C18H18GeSn in P-1 / r2SCAN+rVV10 / mean Bader charge (Sn) 1.33 e / mean Bader charge (Ge) 0.84 e / mean Bader charge (C) -0.11 e / mean Bader charge (H) -0.01 e
Sn2InPd2RhLa3 in Amm2, no. 38 / r2SCAN / interband ε2 (0.5 eV) 36 / interband ε2 (0.75 eV) 27 / interband ε2 (1 eV) 23 / interband ε2 (1.25 eV) 24 / interband ε2 (1.5 eV) 24 / interband ε2 (2 eV) 18
KNiPO4·H2O in Pmn21 / r2SCAN+U / distance to the next valence band of its spin 0.00 eV
Ti6NbZn in P4/mmm / r2SCAN / states at the Fermi level per eV per atom of its element (Ti 3d) 1.11 / states at the Fermi level per eV per atom of its element (Nb 4d) 0.65 / states at the Fermi level per eV per atom of its element (Zn 3d) 0.016
La2Mg6Ge3 in P-62m / r2SCAN / states at the Fermi level 0.14 per eV per atom
IrSb2 in Pnnm, no. 58, 121Sb Mössbauer spectroscopy / r2SCAN / isomer shift against InSb (Sb) 0.19 mm/s / quadrupole coupling (Sb) 7.35 mm/s / field gradient Vzz (Sb) -16.8 ×10²¹ V/m² / field gradient's asymmetry (Sb) 0.34
Ba2LaCu3O6 in P4/mmm / r2SCAN / shear modulus 44.7 GPa / Young's modulus 117 GPa / Poisson ratio 0.31 / density 6.37 g/cm³ / hydrostatic bulk modulus 96.7 GPa / universal anisotropy index 1.1
moganite (silicon dioxide) / r2SCAN / elastic constant (C44) 23.0 GPa / elastic constant (C55) 39.1 GPa / elastic constant (C66) 21.8 GPa / elastic constant (C15) 1.8 GPa / elastic constant (C25) -0.3 GPa / elastic constant (C35) 15.0 GPa
Cr3W in Fm-3m, no. 225 / r2SCAN / nearest neighbours (Cr–Cr) 2.59 Å / nearest neighbours (W–Cr) 2.59 Å
C9H8N4O2S in P-1, no. 2 / r2SCAN+rVV10 shifted to the HSE06 gap / calculated onset above band gap 0.13 eV / onset of direct absorption at 10 per μm 4.01 eV / direct absorption at 589 nm 0.00 per μm / efficiency of an ideal solar cell 0.5 μm thick by direct absorption 5.1 %
CuMg2Si2 in C2/m, no. 12 / r2SCAN / volume 17 Å³/atom
C18H10Br2N2O2S in C2/c / r2SCAN+rVV10 / quadrupole coupling size (N) 5.00 MHz / highest NQR line (N) 4.22 MHz / field gradient Vzz (S) 0.82 ×10²¹ V/m² / field gradient's asymmetry (S) 0.48 / quadrupole coupling size (S) 1.37 MHz / highest NQR line (S) 0.712 MHz